Simulation summary

compound  space group  theory  net magnetic moment μ [μB per atom]
NbNiTe$_{5}$  #63  r2SCAN+rVV10  0.00
In2SeS2  R-3m  r2SCAN+rVV10  0.00
Ac2ThSc3Bi4Sb2  C2/m  DFT-r2SCAN  0.00
Ga$_{3}$W$_{2}$Mo$_{2}$Se$_{11}$  #5  r2SCAN+rVV10  0.00